Calculated properties

At the CCSD(T)//ωB97X-D3(BJ) level, the gas-phase dissociative electron attachment e⁻ + SbCl2(NMe2) → SbCl(NMe2) + Cl⁻ (remark: not checked against measurements) shows a thermochemical threshold at 0 K of -0.02 eV.
At the ωB97X-D3(BJ) level, gaseous SiMe3(CF3) (name: trimethyl(trifluoromethyl)silane) shows a zero-point energy of 3.426 eV.
At the PBEsol + Boltzmann transport with a constant mean free path level, Heusler LuCu2In in Fm-3m (r2SCAN structure) (remark: not checked against measurements) shows a relative resistivity change in a transverse magnetic field (orbital effect, averaged over three axes, B times mean free path of 100 T nm) of 1.4 %, a relative resistivity change in a transverse magnetic field (orbital effect, averaged over three axes, B times mean free path of 1000 T nm) of 47 %, a longitudinal orbital magnetoresistance Δρ/ρ at Bℓ = 100 T nm, averaged over three axes of 0.83 % and a longitudinal orbital magnetoresistance Δρ/ρ at Bℓ = 1000 T nm, averaged over three axes of 15 %.
At the DFT (r2SCAN) level, the Y_{Zr}-H_{i} complex in monoclinic ZrO2 in P21/c (charge 0, C1 symmetry, local vibrational mode: the 2nd highest of 2, a bend or wag of H across its bond to O) shows a Δω_harm (¹⁶O → ¹⁸O at an O site 0.97 Å from the defect H) of -3.2 1/cm.
According to transition-state theory on r2SCAN+rVV10, trichloro(cyclopentadienyl)hafnium adsorbed on β-Si3N4(0001) surface with OH and NH densities of 6.0 and 6.0 nm⁻², respectively (lateral cell area 1.50 nm², under 10 Pa of gas) (remark: not checked against measurements; includes a surface proton's move; the slab has a lower form) has a log10 θ_mol,eq (fractional, non-reactive) at 250 °C of -4.1.
At the r2SCAN+rVV10//rev-vdW-DF2 level, the reaction Al(N(CH3)2)3* → Al(N(CH3)2)2* + N(CH3)2* on Al-terminated Al3Ta(110) (remark: the same calculation in rev-vdW-DF2 missed its lab check) shows a forward barrier Ea,fwd, referenced to the adsorbed reactant of 0.80 eV and an ETS − E(gas-phase reactant) of -2.37 eV.
At the ωB97M(2) with measured sublimation enthalpies and rev-vdW-DF2's formation energy of the solid level, the reaction Sc(MeCp)3(g) + 3 Al(CH3CH(CH2)CH3)3(g) → Al3Sc(s) + 3 cyclo[C(CH2)CHCHCHCH](g) + 9 CH3C(CH2)CH3(g) + 6 H2(g) (remark: the same calculation in ωB97M-V missed its lab check) shows a ΔH(298 K) of reaction of 11.63 eV.
According to hybrid DFT (HSE06), a Pd_{Si} center in Si (ground-state configuration in each charge state) (remark: the spin is unsure; a charge isn't stable at this strain) has a (0/-1) transition level above the valence band maximum under -2% biaxial (001) in-plane strain, for the lowest-energy orientation of 0.944 eV.
According to r2SCAN-D4//ωB97X-D3(BJ), gas-phase negative ion formation via e⁻ + SiFBr → SiF + Br⁻ (remark: not checked against measurements) has a thermochemical threshold at 0 K of 0.65 eV.
According to harmonic transition-state theory on optB88-vdW//rev-vdW-DF2, the H-elimination step cyclo[CCCHCHCHCH]* → cyclo[CCCCHCHCH]* + H* on an Mo(321) slab (remark: the same calculation in rev-vdW-DF2 missed its lab check on barriers) has a log10 of the forward rate constant in s⁻¹ at 200 °C of 4.0, a log10 of the forward rate constant in s⁻¹ at 300 °C of 5.6, a log10 of the forward rate constant in s⁻¹ at 400 °C of 6.7 and a log10 kb (s⁻¹ per site, unit coverages) at 300 °C of 4.4.
According to PBE0-D3(BJ)//ωB97X-D3(BJ), the gas-phase protolysis Cu(acac)2 + CH3OH → Cu(CH3O)(acac) + Hacac (Hacac: acetylacetone (enol), acac: acetylacetonate) (remark: the same calculation in ωB97M-V missed its lab check on transition metals' reaction enthalpies) has a ΔH_rxn at 298 K of 97.5 kJ mol⁻¹.
At the transition-state theory on r2SCAN+rVV10 level, the reaction Hf(NMe2)4 → HfC8H24N4(H)* (in which the surface's O-H bond parts, with what it took from the surface in brackets; Hf(NMe2)4 = tetrakis(dimethylamido)hafnium) at a full inhibitor layer of 1,3-dimethylimidazol-2-ylidene (bound by IMe + H* → C5H9N2*; 0.8 per nm²) on amorphous HfO2 with 6.7 OH per 100 Å² of surface (lateral cell area 1.19 nm², under 10 Pa of gas) (remark: not checked against measurements; crowded by its periodic images; one patch of a glass that a learned potential made; with estimated vibrations) shows a log10 of the prefactor of the reaction from the adsorbed state in s⁻¹ at 250 °C of 15.5 and a log10 k_fwd (k_fwd in s⁻¹, adsorbed reactant) at 250 °C of 8.5.